DFT results

compound & space group & functional & ΔE$_{f}$ [eV per atom] \\
\hline
orthorhombic Ga2 Mn5 Ni5 & Amm2, #38 & r²SCAN & -0.26 \\
orthorhombic Ba1 Cu1 O3 Y1 & Pnma, #62 & r²SCAN & -2.66 \\
orthorhombic In1 Te1 Zn1 & Imm2, #44 & r2SCAN+rVV10 & -0.24 \\
cubic Co1 Pd4 Sn4 Zr4 & P$\bar{4}$3m, #215 & r2SCAN+rVV10 & -0.74 \\
hexagonal Nb1 Ni3 P3 & P6$_{3}$/mmc, #194 & r2SCAN+rVV10 & -0.54 \\
hexagonal Mo9 Si1 & P6$_{3}$/mmc, #194 & r²SCAN & 0.20 \\
monoclinic C3 Lu1 Mn1 V1 Y1 & Cm, #8 & r²SCAN & -0.46 \\
tetragonal Si2 Sn1 Zr6 & I4/mcm, #140 & r²SCAN & -0.71 \\